First-principles data

- c-BN, boron–nitrogen divacancy, charge +2, spin 1, about C3v symmetry, nucleus: B with 4 N at 1.56 to 1.57 Å, 2.9 Å from the atom with the most spin, mean of 6 alike: HSE06 (remark: in a test radical the isotropic part was over 25% off the all-electron value) smallest-magnitude principal value of the ¹¹B hyperfine tensor -0.23 MHz, ¹¹B principal hyperfine component A_2 (intermediate in magnitude) -1.25 MHz, ¹¹B hyperfine tensor eigenvalue of largest magnitude -1.39 MHz, core-polarization contribution to the ¹¹B isotropic hyperfine coupling constant 0.11 MHz